Calculated properties

- SnZnSeTe (P63mc): HSE06 (remark: doubtful) conduction-band effective mass 0.46 m₀
- MgCd2ZnTe4 (P-42m): HSEsol conduction-band effective mass 0.12 m₀
- SrSbAsO6 (P-31m): LDA conduction-band effective mass 0.48 m₀
- RbKH2S2O6 (P1), uniaxial strain ∥ [001]: +3%, transverse dimensions constant: r²SCAN conduction-band effective mass 1.54 m₀
- KO (Cmce), +1.5% uniaxial strain along [100], other dimensions held: PBEsol conduction-band effective mass 0.98 m₀
- Ta2NbPO10 (Cm): SCAN conduction-band effective mass 1.09 m₀
- C30H18 (P21/c), P = 2 GPa: LDA conduction-band effective mass 1.82 m₀
- ZrPtO4 (I41md): TM conduction-band effective mass 1.03 m₀